Formula	Space group	System	Theory	Remark	Result	expt.
Ni2GeO4	Fd-3m	+2% biaxial strain in the (001) plane, other dimensions held	DFT-HSE06	-	mean NN distance 1.873 Å; shortest Ni–neighbor distance in the first coordination shell 2.072 Å; distance from nickel to the furthest atom in its first coordination sphere 2.102 Å	-
MoPt4	I4/m	+0.5% biaxial strain in the (001) plane	MEAM (force field)	without LO-TO splitting	top zone-centre optical mode 184 1/cm	-
WCuNi2	I-4m2	-	DFT-HSE06	-	cell volume per atom 12 Å3/atom	-
Rh3PtGa2	P2/m	-	optPBE-vdW	-	cell volume per atom 14 Å3/atom	-
chalcopyrite CuInS2	I-42d	-3% biaxial strain in the (100) plane	DFT-HSE06	-	calculated minimum direct band gap 1.297 eV; total energy per atom referenced to zero strain 9.372 meV/atom; mean in-plane stress σ_∥ (positive = tensile) -2.373 GPa	unstrained CuInS2 (chalcopyrite, I-42d): band gap = 1.53 eV (300 K)
RbO2Cl	Cmcm	-	DFT-PBEsol	-	static dielectric constant 7	-
NiRhAl3	Cmcm	-	mBEEF	-	DOS near E_F (about ±0.4 eV) 0.350 states/eV per atom; energy relative to the composition-weighted average of Ni2Al3 and Rh2Al3 in their I4/mmm forms 11.25 meV/atom	-
ordered Ga0.25Sc0.75N	R-3m	-	DD-RSH-CAM	-	calculated minimum direct band gap 2.931 eV	-
HfTiSi2S8	I-4m2	-1.5% uniaxial strain along [100]	PBE0	-	calculated minimum direct band gap 2.787 eV	-
Ti2CoIr3	R-3m	-	DFT-r2SCAN	doubtful: the cells may be in different spin or electronic states, so their differences needn't come from the stated change	cell volume per atom 15 Å3/atom	-
ordered Hg0.25Cd0.75Te	I-42m	-	PET-OMAD-S (machine-learned potential)	-	cell volume per atom 34 Å3/atom	-
ordered Sr0.8Ba0.2O	I4/mmm	-	DFT-r2SCAN	-	lattice parameter a 3.713 Å; length of lattice vector c 26.23 Å; ρ 5.216 g cm⁻³; mean NN distance 2.551 Å	-
GeC2N4	Pn-3m	-	DFT-HSE06	doubtful: two programs disagree under PBEsol	formation energy from the elements 0.3 eV per atom	-
Fr2KAsH2F4	I4/mmm	-	DFT-r2SCAN	-	formation energy from the elements -1.7 eV per atom	-
FrLiCdTeSe	C2221	-	DFT-r2SCAN	-	formation energy from the elements -1.1 eV per atom	-
Ti2Al3	C2/m	-	PBEsol+DMFT	-	largest paramagnetic-state d-shell local moment at long times 0.245 Bohr magnetons; largest instantaneous d-shell magnetic moment 1.672 Bohr magnetons; quasiparticle mass renormalisation 1.239	-